Calculated properties

Compound  Space group  Case  Method  Remark  Density of states within about 0.2 eV of the Fermi level [states/eV per atom]
η-AuSn4  Ccce  -  r²SCAN+rVV10  -  0.403
MoFeAl6  C2/m  (010) surface, 5.5 Å film  DFT (PBEsol)  doubtful  0.937